| formula | space group | system | functional | result |
|---|---|---|---|---|
| NiRu₂ | P-3m1, No. 164 | +2.4% (0001) biaxial strain | r2SCAN meta-GGA | ρλ figure of merit for basal-plane transport 3.992 10⁻¹⁶ Ω m²; (ρλ)_c 6.299 10⁻¹⁶ Ω m²; strain energy 27.18 meV/atom; mean in-plane normal stress in the tension-positive convention 13.60 GPa |
| InHf₂S | R3m, No. 160 | lattice fixed to that of Ti₂InS | DFT (PBEsol) | ρλ figure of merit for basal-plane transport 11.72 10⁻¹⁶ Ω m²; (ρλ)_c 34.30 10⁻¹⁶ Ω m² |
| ZnSc₂La | P4mm, No. 99 | - | r2SCAN meta-GGA | ρλ figure of merit for basal-plane transport 15.41 10⁻¹⁶ Ω m²; (ρλ)_c 23.41 10⁻¹⁶ Ω m² |
| BaN2 | I4/mmm | - | GAM | ρλ figure of merit for basal-plane transport 16.55 10⁻¹⁶ Ω m²; (ρλ)_c 7.663 10⁻¹⁶ Ω m² |